First-principles data

With r2SCAN+rVV10, we obtain for the reaction SiH2Cl* + H* → SiH2* + HCl(g) (elimination from an adsorbed fragment; the group's Cl leaves with the other site's H, and its Si atom bonds to that site) at the two atoms of one dimer (Si-SiH2Cl and Si-H) on 3C-SiC(001)-2×1 with H on all other surface sites (1.52 nm² cell) (remark: other bonds change too) a Si-Si internuclear distance across the new bond in the optimized product structure of 2.29 Å.